Calculated properties

crystal	symmetry	theory	remark	E_f [eV/atom]
hexagonal zinc tungsten nitride ZnWN2	P63mc	DFT-HSE06	-	-0.32
rhombohedral In3B4P6As	R3m	DFT (LDA)	doubtful: it includes the strain energy of another functional's geometry	0.11
tetragonal potassium beryllium arsenide KBe4As3	P4/mmm	DFT-r2SCAN	-	-0.36
orthorhombic intermetallic TaTi3Au2	Amm2	DFT-r2SCAN	-	-0.27
cubic intermetallic ScRuNiIn	F-43m	DFT-HSE06	-	-0.52
BaLu2O4	Cmcm	DFT-r2SCAN	-	-3.54
AuInTeSe	P1	DFT-r2SCAN	-	-0.34
tetragonal intermetallic YRhInAl4	P4/mmm	r²SCAN+SOC	-	-0.66